When substitutional phosphorus on the sulfur site (site 1 of 4) in HfZrNb2S8 (C2/m, no. 12) (1 in 16) is calculated with rVV10, the density of states within about 0.4 eV of the Fermi energy is 0.378 states/eV per atom. We ran r²SCAN on the CsPSSe2(110) surface (Immm, no. 71) (22.7 Å film) and found that its electron affinity (EA) is 3.33 eV. We ran HSE06 on ordered Mg0.5Cd0.5S (P-4m2, no. 115) and found that its volume per atom is 24.0 A^3/atom. When Mn substituting for Nb (3-fold site) in Ba5Nb4O15 (P-3m1) (1 in 4) is calculated with PBEsol, the total spin magnetic moment of the cell is 2 μB and the max. atomic spin moment m_s is 1.566 μB. We ran r²SCAN on Zr2Cu2Ga3 (P21/m, no. 11) and found that its length of lattice vector a is 4.035 Å, its lattice constant b is 6.500 Å and its lattice parameter c is 8.942 Å. When a neutral thallium interstitial in TlMnAlF6 (P312, no. 149) (27-atom cell, from the pure elements) is calculated with r²SCAN, the formation energy E_f is 2.10 eV. We ran HSE06 on the (100) surface of Sc2Te3 (Fddd) (4.1 Å film) and found that its mean nearest-neighbour distance is 2.729 Å, its z_max − z_min of the slab's atomic positions is 3.234 Å and its shortest interatomic distance is 2.686 Å. We ran PET-MAD-S 1.6 (machine-learned potential) on Ti2NbZn3 (P4/mmm) (remark: without LO-TO splitting) and found that its highest Γ-point phonon frequency is 250 cm-1.